First-principles data

## Zr5Te4 [I4/m]
DFT-HSE06 results
density of states within about 0.4 eV of the Fermi energy: 0.523 states/eV per atom

## VPd3 [P63/mmc]
PBEsol+DMFT results
largest persistent d-electron local moment in the paramagnet: 1.410 Bohr magnetons
maximum instantaneous local moment of a d shell: 2.325 Bohr magnetons

## Ir3ZnGa2 [P4/mmm], Mg substituting for Zn, 1 in 4
DFT-PBEsol results
substitution energy E_sub: -0.47 eV

## Ca5Pd2 [P-1], Ti substituting for Ca (4-fold site), 1 in 20
DFT-HSE06 results
density of states within about 0.4 eV of the Fermi energy: 0.588 states/eV per atom

## Mn2Fe3Ni2(100) [C2/m], 9.9 Å film
DFT-PBEsol results
remark: not the ground state; doubtful
mean nearest-neighbour (NN) spacing: 2.390 Å
height difference between the highest and lowest nuclei in the film: 9.080 Å
minimum distance between any two atoms: 2.360 Å

## Mg2ZnCdTeSe3 [Cm]
PET-OMat-S (machine-learned potential) results
E_form: -0.85 eV per atom

## YAu2Si2 [I4/mmm], Ge substituting for Si, 1 in 10
DFT-HSE06 results
density of states within about 0.4 eV of the Fermi energy: 0.203 states/eV per atom

## BaSrLa8Mg2 [I4/mmm]
DFT-PBEsol results
V/N: 35.3 A^3/atom

## MgLa2ZrO6 [P21/c], Hf substituting for Zr, 1 in 4
DFT-HSE06 results
calculated largest spacing between adjacent energy levels near the Fermi level: 5.999 eV
calculated energy separation between the highest filled and lowest empty states: 5.999 eV

## In2PAs [Pca21], (110) surface, 10.3 Å film
r2SCAN+rVV10 results
E_vac − E_VBM: 4.87 eV

## B2 NiMn [Pm-3m], Hf substituting for Ni, 1 in 16
MACE-MPA-0 (machine-learned potential) results
substitution energy E_sub: 0.51 eV

## TiPtPdAu [I-4m2], (100) surface, 3.9 Å film
r2SCAN+SOC results
electron work function: 5.10 eV